{"formula": "tantalum-doped rutile GeO2 (P42/mnm), 2.08% Ge-site substitution, 7.5×10²⁰ cm⁻³", "case": "periodic dopants in charge state q = 0, undoped lattice parameters from r2SCAN, w/o SOC", "xc": "r²SCAN", "remark": "not checked against measurements; dopant states pin the Fermi level, so the carrier count is an estimate", "mean energy of the second-lowest minority-spin tantalum d level in the conduction band above the valence band maximum [eV]": 5.26, "lower edge of the second-lowest minority-spin Ta d band in the conduction band relative to the VBM [eV]": 5.21, "upper edge of the second-lowest spin-minority Ta d level lying in the CB, above E_VBM [eV]": 5.33, "filling of the second-lowest minority-spin Ta d level in the conduction band [%]": 0.0, "on-site Ta weight of the 2nd-lowest minority-spin Ta d state in the CB [%]": 70}